cubic diamond (carbon), at p = 2 GPa | PBEsol | conduction-band effective mass 0.39 mₑ [observed: C (diamond, Fd-3m) at ambient pressure: electron mass = 0.386 m_e (single crystal, conductivity, time-resolved cyclotron resonance)]
titanium(IV) oxide(B), under biaxial strain of +1.5% in the (100) plane | GFN1-xTB (tight binding) (remark: doubtful) | conduction-band effective mass 2.53 mₑ [observed: unstrained TiO2 (anatase, I41/amd): electron mass = 1 m_e (single crystal)]
rutile tin(IV) oxide [P4_2/mnm], under biaxial strain of +0.8% in the (001) plane | PBE+D3(BJ) | conduction-band effective mass 0.17 mₑ [observed: unstrained SnO2 (P42/mnm): electron mass = 0.3 m_e (density-of-states)]
WMo3S8 [Pmm2], under biaxial strain of +1% in the (010) plane | GFN1-xTB (tight binding) (remark: doubtful: it relaxed to a cell whose proportions differ from the given one's by over 8%) | conduction-band effective mass 0.80 mₑ
Sn3Si3N8 [Pm], under biaxial strain of +1.2% in the (010) plane | r2SCAN | conduction-band effective mass 0.30 mₑ
BaPbF2Cl2 [R-3m] | PBE | conduction-band effective mass 1.00 mₑ
MgCd2ZnTe4 [Cm], uniaxial [001] strain of +1% | PBE | conduction-band effective mass 0.09 mₑ
Sr2HfTiO6 [Amm2], +3% equibiaxial strain in (001), other strain components zero | BLYP+U | conduction-band effective mass 1.31 mₑ
SnPtS4, 2D sheet | PBE | conduction-band effective mass 0.54 mₑ
In2NCl, 2D sheet | PW91 | conduction-band effective mass 0.14 mₑ
Pb2LaNbO6 [Pmm2], uniaxial [001] strain of -2% | PBE | conduction-band effective mass 0.41 mₑ
TiWO5 [I4mm], using the HfWO5 cell parameters | r2SCAN (remark: doubtful) | conduction-band effective mass 0.44 mₑ
Cd5S3Se2 [R3m] | PBEsol | conduction-band effective mass 0.08 mₑ
Pb2AlBiO6 [Fm-3m] | GLLB-SC (remark: doubtful: the differences between the cells may be largely numerical noise or rounding) | conduction-band effective mass 0.31 mₑ
cubic perovskite caesium lead bromide | LDA | conduction-band effective mass 0.20 mₑ
Ba2PbTiO6 [Fm-3m] | PBEsol | conduction-band effective mass 0.37 mₑ
ScInN2 [R-3m] | PBE | conduction-band effective mass 0.72 mₑ
3R-MoSSe [R3m], -2% biaxial strain in the (0001) plane | GLLB-SC | conduction-band effective mass 0.50 mₑ
CdI2-type magnesium diiodide, under biaxial strain of +2.4% in the (0001) plane | vdW-DF2 | conduction-band effective mass 0.26 mₑ
zinc metasilicate (ZnSiO3) [Cm], +2% equibiaxial strain in (001), other strain components zero | PBEsol | conduction-band effective mass 0.29 mₑ
BaSrHf2O6 [P4/mmm], +1.6% biaxial strain in the (110) plane | RPBE | conduction-band effective mass 0.51 mₑ
In3Al2GaP3As3 [Cm] | PBE | conduction-band effective mass 0.06 mₑ
PbSnO2 [P4/nmm] | vdW-DF-C09 | conduction-band effective mass 0.27 mₑ
Ga3LuO6 [R3] | PBE | conduction-band effective mass 0.26 mₑ